First-principles data

CsPbI₃ in Cmcm by r²SCAN+rVV10 → electron band mass 0.38 m_0
CsTlO2 in R-3m by r²SCAN → electron band mass 0.34 m_0
scheelite-type BaMoO₄ in I4₁/a by r²SCAN → electron band mass 3.26 m_0
ScOI in C2/m by r²SCAN+D4 → electron band mass 1.92 m_0
ScOBr in P4/nmm by r²SCAN+D4 → electron band mass 2.63 m_0
YOBr in C2/m by r²SCAN+D4 → electron band mass 2.02 m_0
NaInO₂ in R3̄m by r²SCAN → electron band mass 0.31 m_0
NaLuO₂ in R3̄m by r²SCAN → electron band mass 0.40 m_0